Simulation summary

Within DFT-PBE, GaAl2F9 (space group P-3m1) (remark: doubtful) is found to have a hole eff. mass (directional harmonic avg.) of 2.381 m0.
Sn₂TiSiO₈ (space group Cmm2) was studied in DFT-PBEsol, where its hole eff. mass (directional harmonic avg.) equals 1.561 m0.
BeMg₃Hg₃Se₇ (beryllium magnesium mercury selenide) (space group R3m) (fixed BeMg₃Hg₃S₇ cell) was studied in DFT (LDA), where its hole eff. mass (directional harmonic avg.) equals 0.166 m0.
BaAl2ZrO6 (space group R32) was studied in DFT-PBE, where its hole eff. mass (directional harmonic avg.) equals 1.063 m0.
Within DFT-PBEsol, Sc₂BiAlO₆ (scandium bismuth aluminum oxide) (space group R3) is found to have a hole eff. mass (directional harmonic avg.) of 6.370 m0.
GeSi₆C₇ (space group R3m) was studied in AM05, where its hole eff. mass (directional harmonic avg.) equals 0.615 m0.
YIn2AlO6 (space group R3) (+1.6% uniaxial strain along [0001], other dimensions held) was studied in SCAN, where its hole eff. mass (directional harmonic avg.) equals 2.280 m0, its strain energy per atom equals 1.815 meV per atom and its uniaxial normal stress (compression negative) equals 3.831 GPa.
Within DFT-r2SCAN, Y₃Ga₄N₇ (yttrium gallium nitride) (space group C2/m) is found to have a hole eff. mass (directional harmonic avg.) of 0.582 m0.
GdScO₃ (gadolinium scandium oxide) (space group P3m1) was studied in DFT-PBE, where its hole eff. mass (directional harmonic avg.) equals 0.984 m0 and its highest spin magnetic moment among all atomic sites equals 6.761 μ_B.
Within DFT-PBE, SnSiO4 (space group F222) (remark: doubtful) is found to have a hole eff. mass (directional harmonic avg.) of 2.851 m0.
Ca₅As₃H (space group P6₃/mcm) ((0001)-plane biaxial strain: -2%) was studied in DFT-PBEsol, where its hole eff. mass (directional harmonic avg.) equals 0.154 m0, its strain energy per atom equals 8.658 meV per atom and its direction-averaged in-plane stress σip (positive for tension) equals -3.146 GPa.
Within DFT-PBEsol, ordered Al₀.₅Ga₁.₅O₃ (space group Cm) ((010)-plane biaxial strain: +1%) (remark: doubtful) is found to have a hole eff. mass (directional harmonic avg.) of 3.296 m0.
ordered Ba₀.₅Sr₀.₅Hf₀.₅Ti₀.₅O₃ (space group Pmmm) was studied in PBE+U (remark: doubtful), where its hole eff. mass (directional harmonic avg.) equals 1.243 m0.
Within DFT-PBEsol, MgZnSn2O6 (space group R3) (+3.6% biaxial strain in the (0001) plane, other dimensions held) is found to have a hole eff. mass (directional harmonic avg.) of 2.135 m0 and a direction-averaged in-plane stress σip (positive for tension) of 12.97 GPa.
ordered Sn₀.₅Ge₀.₂₅Si₀.₂₅O₂ (space group P2/m) was studied in revPBE+D3(BJ), where its hole eff. mass (directional harmonic avg.) equals 1.561 m0, its Voigt–Reuss–Hill shear modulus equals 67.78 GPa and its Young's modulus (Voigt–Reuss–Hill average) equals 179.6 GPa.
Within DFT-PBE, Y₂O₂Te (space group I4/mmm) ((001)-plane biaxial strain: -1%) is found to have a hole eff. mass (directional harmonic avg.) of 0.399 m0.
MgZnO2 (space group P-6m2) was studied in DFT-PBE, where its hole eff. mass (directional harmonic avg.) equals 1.034 m0.
S (space group P3₂21) was studied in r2SCAN+D4, where its hole eff. mass (directional harmonic avg.) equals 1.468 m0.
Sr₂TiSnO₆ (strontium titanium tin oxide) (space group Fm3̄m) was studied in DFT-PBE (remark: doubtful), where its hole eff. mass (directional harmonic avg.) equals 1.095 m0.
Within r2SCAN+rVV10, SnZnO₂ (tin zinc oxide) (space group P4mm) (remark: doubtful) is found to have a hole eff. mass (directional harmonic avg.) of 1.013 m0.
Within AM05, Ba3SrTa2O9 (space group P-3m1) (-2% biaxial strain in the (11-20) plane) is found to have a hole eff. mass (directional harmonic avg.) of 1.587 m0, a strain energy per atom of 7.185 meV per atom and a direction-averaged in-plane stress σip (positive for tension) of -3.894 GPa.
YLuAl2O6 (space group P-3m1) (+1.6% biaxial strain in the (0001) plane, other dimensions held) was studied in DFT-PBE, where its hole eff. mass (directional harmonic avg.) equals 1.206 m0 and its direction-averaged in-plane stress σip (positive for tension) equals 5.588 GPa.
BaSrZrHfO6 (space group F-43m) was studied in DFT-PBE (remark: doubtful), where its hole eff. mass (directional harmonic avg.) equals 1.210 m0.
Ag₆SiCrO₈ (space group R3) was studied in DFT-PBE (remark: doubtful), where its hole eff. mass (directional harmonic avg.) equals 5.334 m0.